When BeZnGe2As4 (I-4) is calculated with r²SCAN, the misfit strain for the best symmetry-preserving match to Si(001) is 1.6 %, the area of the smallest cell lattice-matched to silicon (001) to within 2% is 30 Å², the misfit strain ε on Si(001) (optimal simple match with symmetry preserved) is 1.6 % and the lattice mismatch strain with Si(001) at the best simple match is 1.6 %. We ran r²SCAN on Ga$_{3}$BAs$_{4}$ (I$\bar{4}$2m, no. 121) and found that its misfit strain for the best symmetry-preserving match to Si(001) is 0.2 %, its area of the smallest cell lattice-matched to silicon (001) to within 2% is 30 Å², its misfit strain ε on Si(001) (optimal simple match with symmetry preserved) is 0.2 % and its lattice mismatch strain with Si(001) at the best simple match is 0.2 %. We ran r²SCAN on Na$_{2}$SrLa$_{2}$ZrTi$_{2}$O$_{11}$ (P4bm, no. 100) and found that its misfit strain for the best symmetry-preserving match to Si(001) is 0.9 %, its area of the smallest cell lattice-matched to silicon (001) to within 2% is 30 Å², its misfit strain ε on Si(001) (optimal simple match with symmetry preserved) is 0.9 % and its lattice mismatch strain with Si(001) at the best simple match is 0.9 %.